First-principles data

Within DFT-PBE, ilmenite cadmium metastannate (remark: doubtful: it includes the strain energy of another functional's geometry) is found to have a formation energy from the elements of -1.4 eV per atom.